compound	functional	remark	rate constant k_hop(25 °C) per path, second easiest direction [s⁻¹]	rate constant k_hop(100 °C) per path, second easiest direction [s⁻¹]	rate constant k_hop(250 °C) per path, second easiest direction [s⁻¹]	rate constant k_hop(400 °C) per path, second easiest direction [s⁻¹]
individual Ir atom on an uncovered AlN(10-10) substrate	transition-state theory on r2SCAN+rVV10	this method missed its lab check on barriers; assumes that the spin changes freely along the path	7.2e-12	4.3e-07	0.12	120